First-principles data

[optB88-vdW//r2SCAN+rVV10] OH-terminated amorphous TiO2 (4.1 OH nm⁻²), reaction HfCp(NMe2)3 → Hf(C5H5)(NMe2)2* + NMe2* (HfCp(NMe2)3 = (cyclopentadienyl)tris(dimethylamido)hafnium), 1.46 nm² of surface per supercell (remark: not checked against measurements; one patch of a glass that a learned potential made): reaction energy from the separated reactants to the adsorbed products = -2.12 eV
[binary-encounter-Bethe (BEB) theory on Hartree-Fock orbitals with an ωB97M-V threshold] gaseous PtCl3, name: platinum trichloride (remark: not checked against measurements; Hartree-Fock's electronic state may differ from DFT's): maximum of the total ionization cross section σ_ion(E) for electron collisions = 13.5 Å², electron ionization (EI) cross-section peak energy = 76 eV
[r2SCAN] self-adatom on the (331) surface of face-centered cubic aluminum, ideal bulk termination (remark: not checked against measurements): E_form vs. bulk = 0.30 eV
[RPBE//r2SCAN+rVV10] amorphous InGaZnO4 with a surface OH concentration of 6.9 per nm², reaction O-H* + WF6 → O-WF5* + HF (first ligand exchange), slab model with a 1.16 nm² lateral cell (remark: r2SCAN+rVV10 missed its lab check on barriers; a lower path may exist; one patch of a glass that a learned potential made; other bonds change too): forward reaction barrier from the adsorbed state = 0.08 eV, relative energy of the transition state (zero = separated reactants) = 0.04 eV, backward barrier from the adsorbed products = 0.67 eV, effective energy barrier including the desorption step (largest climb from any state to any later state) = 0.38 eV
[one-shot HSE06 on r2SCAN+rVV10 orbitals and geometries] freestanding Hf0.5Zr0.5O2 membrane with (101) faces and 8 cation layers, derived from the polar oIII polymorph (Pca2_1), polar axis along c, alternating Hf and Zr planes, 2 H2O adsorbed per 37 Å² surface cell on each side (remark: the same calculation in r2SCAN+rVV10 missed its lab check; includes the effect of the field from its faces' net charge; it may have no barrier to the lower form; only metastable): adsorption energy per H2O relative to the bare film (negative if favorable) = -1.553 eV
[r2SCAN] α-GaN, V_N-As_N, charge -1, atom: As with 4 Ga at 2.27 to 2.33 Å, part of the defect: QTAIM atomic charge of As in the ground state = -0.94 e
[r2SCAN with HSE06 band edges] zinc blende BP [F-43m], point defect Zr_B (remark: this method missed its lab check): max. stable charge state q = 1 e, lowest charge state that is stable = 0.00 e
[rev-vdW-DF2] Si-terminated hexagonal MoSi2(10-11) with adsorbed CH: nearest surface Si distance from adsorbate C = 1.92 angstrom, nearest surface Mo distance from adsorbate C = 2.54 angstrom, C–H bond distance in the adsorbate = 1.10 angstrom
[r2SCAN+rVV10//rev-vdW-DF2] CH2CNCH2(ads) → CH2NCCH(ads) + H(ads) on NiSi(111) with mixed Ni/Si termination (remark: the same calculation in rev-vdW-DF2 missed its lab check; the surface itself rearranges): Ea from the adsorbed reactant = 0.96 eV
[r2SCAN+rVV10] amorphous Si3N4, surface groups: 4.3 NH2/nm² + 4.3 NH/nm², reaction Mo(CO)6 → MoC6O6(NH2)* (in which the surface's Si-N bond parts, with what it took from the surface in brackets) at a full inhibitor layer of acetylacetone (enol) (bound by Hacac + NH2* → C5H7O2* + NH3; 3.4 per nm²), less one molecule per cell,, 1.16 nm² of surface per supercell (remark: an unconfirmed saddle; one patch of a glass that a learned potential made; the slab has a lower form): Bader atomic charge of the Si atom taking part in the reaction, at the transition state = 3.07 e, Bader atomic charge of the N atom taking part in the reaction, at the transition state = -1.39 e, Bader atomic charge of the C atom taking part in the reaction, at the transition state = 0.96 e, Bader atomic charge of the O atom taking part in the reaction, at the transition state = -1.40 e
[r2SCAN-D4//ωB97X-D3(BJ)] appearance of Cl⁺ from gaseous WCl4(NH2) under electron impact (co-products: WCl3(NH2) + 2 e⁻) (remark: not checked against measurements): thermochemical threshold at 0 K = 16.58 eV
[transition-state theory on optB88-vdW//r2SCAN+rVV10] bare Ru(0001) slab, Hf(NO3)4 adsorbed on a full inhibitor layer of bis(dimethylamino)dimethylsilane (bound by SiMe2(NMe2)2 → SiC6H17N2* + ½ H2; 1.9 per nm²), 1.57 nm² of surface per supercell (remark: not checked against measurements; the inhibitors move aside, over an unknown barrier; with estimated vibrations): kB T² d ln k_des/dT for molecular desorption at 250 °C = 2.65 eV, log10(k_des/s⁻¹) for molecular desorption at 150 °C = -12.8, log10(k_des/s⁻¹) for molecular desorption at 250 °C = -6.8, log10(k_des/s⁻¹) for molecular desorption at 350 °C = -2.7
[transition-state theory on rev-vdW-DF2//r2SCAN+rVV10] bare W(110) slab, reaction SiH3(NiPr2) → SiH2(NiPr2)* + H* (SiH3(NiPr2) = (diisopropylamino)silane) at a full inhibitor layer of butanethiol (bound by BuSH → C4H9* + S* + ½ H2; 2.7 per nm²), less one molecule per cell,, 1.48 nm² surface unit cell, gas-phase pressure of 10 Pa (remark: not checked against measurements; from a constrained structure, not a true saddle; with estimated vibrations): log10[k(250 °C)/s⁻¹] for the adsorbed precursor state reacting = 12.0
[LAK on r2SCAN geometries] amorphous gallium zinc oxide with an atomic Ga:Zn ratio of 1:1, O atom (bonded to 2 Ga and 1 Zn at 1.82 to 1.93 Å), melt-quench model no. 1, without defects (remark: such values missed their lab check; a learned potential made the glass): ¹⁷O QCC (C_Q) = 5.08 MHz
[LAK + Landauer transport] Al at the Σ7 (321) symmetric tilt boundary with a [-111] tilt axis in fcc rhodium, substitutional solute on the Rh site, 1.23 atoms nm⁻² (remark: the same calculation in r2SCAN missed its lab check on pure metals' clean boundaries; may not be converged): solute-induced increase in specific grain boundary resistance = -0.008 fΩ m², areal resistance = 0.486 fΩ m², mean electron reflection probability = 53.1 %, Landauer conductance per unit area = 1.092 ×10¹⁵ S/m²
[r2SCAN+rVV10] SiOₓ glass (x = 1.75, simulated as Si40O70), reaction Si-Si + HF → Si-F + H-Si of one molecule with one Si-Si bond, at one 2.32 Å bond picked as typical, with the attacked Si bonded to 3 O and 1 Si, and the leaving Si to 3 O and 1 Si at angles of 104°, 114° and 115° to the bond, at the transition state (remark: the glass is a bond-switching model; other bonds change too): imaginary frequency (rest of the glass fixed) = 930 1/cm, r(Si_attacked···Si_leaving) = 2.58 angstrom, d(Si–F) between the attacked atom and the F from the molecule = 2.01 angstrom, interatomic distance between the reacting molecule's F and the migrating H = 1.23 angstrom, d(Si_leaving–H_transferred) = 1.76 angstrom
[HSE06] m-HfO2, point defect O_i, charge -1, spin 1/2, about C1 symmetry, nucleus: Hf with 8 O at 2.05 to 2.32 Å, 2.18 Å from the atom with the most spin (remark: this charge is never the stable one): local spin population from Voronoi analysis = -0.013 electrons, s contribution to the site's PAW-sphere spin magnetisation = -0.001 electrons, integrated p spin density inside the atomic PAW sphere = -0.001 electrons, d contribution to the site's PAW-sphere spin magnetisation = -0.012 electrons
[r2SCAN + T-matrix and Boltzmann transport] diamond cubic Si, point defect Ir_Si, defect charge +1, concentration 1e20 cm⁻³, carrier-phonon scattering not included (remark: this method missed its lab check on dopants that give free carriers): LTC at 300 K with the defect modelled solely by its mass difference ΔM = 59.4 W m⁻¹ K⁻¹, κL (300 K, defect IFC perturbation only) = 134 W m⁻¹ K⁻¹
[HSE06 + one-dimensional multiphonon theory] monoclinic ZrO2 [P21/c], W on Zr's site, net spin 2 μB at charge 0 and 3 μB at charge -1 (remark: other routes probably dominate; such values missed their lab check badly, and real capture can be far faster): direct MPE electron capture cross section at 300 K (initial charge 0) = 2.7e-18 cm², direct MPE electron capture cross section at 150 K (initial charge 0) = 2.2e-19 cm², direct MPE electron capture cross section at 450 K (initial charge 0) = 8.1e-18 cm², electron capture coefficient Cn at 300 K by direct multiphonon capture, initial charge state 0 = 1.8e-11 cm³/s, thermal activation energy of σn near 300 K, electron capture at q = 0 = 0.08 eV
[PBE0-D3(BJ)] the gas-phase reaction AlH2(OtBu) → AlH2(OH) + Me2C=CH2 (remark: not checked against measurements): enthalpy of activation at 298 K (one step) = 241.2 kJ mol⁻¹, one-step entropy change on activation at 298 K and 1 bar = 13 J/(mol K)
[harmonic transition-state theory on r2SCAN+rVV10//rev-vdW-DF2] reaction Al(C2H5)* → Al* + C2H5* on Al-terminated γ-TiAl(110) (remark: the same calculation in rev-vdW-DF2 missed its lab check on barriers; the slab's lower magnetic state isn't used): base-10 logarithm of the forward reaction rate constant in s⁻¹ at 200 °C = -1.5, base-10 logarithm of the forward reaction rate constant in s⁻¹ at 300 °C = 0.9, base-10 logarithm of the forward reaction rate constant in s⁻¹ at 400 °C = 2.6, lg(k_rev/s⁻¹) at 300 °C, site-normalised, unit coverages = 11.4
[r2SCAN on r2SCAN+rVV10 geometries] TiN(111) with a mixed O/OH termination (O:OH = 2:1) filling all sites of the next N layer, intact adsorbed ZrCl4, θ = 1.08 nm⁻² (remark: an idealized termination): adsorbate-modified work function = 5.60 eV
[HSE06] 4H-SiC slab with SiO2-covered polar surfaces, O atom (bonded to 2 Si at 1.59 to 1.61 Å with an angle of 153°; 4.7 Å into the amorphous SiO2 from the interface at the Si face (0001) of 4H-SiC) in a stack (remark: one small model of the interface): IAO atomic charge of oxygen in the electronic ground state = -0.92 e
[PBE0-D3(BJ)] gaseous ZnMe(OPh): r(Zn-C) between the central atom and the ligand = 1.901 angstrom, r(Zn-O) between the central atom and the ligand = 1.783 angstrom, central Zn atomic charge from intrinsic atomic orbitals = 1.28 e, QTAIM atomic charge q(Zn) at the central atom = 1.01 e